[r²SCAN] Ta₄AlC₂As (P6̄m2, No. 187): reflectance at 450 nm = 47 %, reflectance at 550 nm = 48 %, reflectance at 633 nm = 50 %, reflectance at 650 nm = 50 %
[r²SCAN] CaThH₄ (P4/mmm, No. 123): reflectance at 450 nm = 16 %, reflectance at 550 nm = 32 %, reflectance at 633 nm = 38 %, reflectance at 650 nm = 41 %
[r²SCAN] YScIr₂ (Cmmm, No. 65): reflectance at 450 nm = 29 %, reflectance at 550 nm = 51 %, reflectance at 633 nm = 66 %, reflectance at 650 nm = 68 %
[r²SCAN] YCu6Ga6 (Immm): reflectance at 450 nm = 62 %, reflectance at 550 nm = 60 %, reflectance at 633 nm = 60 %, reflectance at 650 nm = 60 %